Computed values

Ti2Pd4Au3 (C2/m)
functional: r2SCAN
G: 61.3 GPa
Young's modulus: 165 GPa
Poisson's ratio ν: 0.35
density: 13.1 g cm⁻³
bulk modulus: 181 GPa
A^U: 1.0

NH4Li(H2PO4)2 (#14)
functional: r2SCAN+rVV10
mean Bader atomic volume of lithium: 3.0 Å³
mean Bader atomic volume of phosphorus: 2.8 Å³
mean Bader atomic volume of oxygen: 17.0 Å³
mean Bader atomic volume of nitrogen: 15.2 Å³
mean Bader atomic volume of hydrogen: 2.0 Å³